First-principles data

Within HSE06 at r2SCAN's lattice, a pair made of an oxygen vacancy and nitrogen on the oxygen site in C-type Y2O3 (charge state -1, C1 symmetry) is found to have a ⟨d(N–Y)⟩ over 3 Y neighbors of the defect N of 2.223 Å.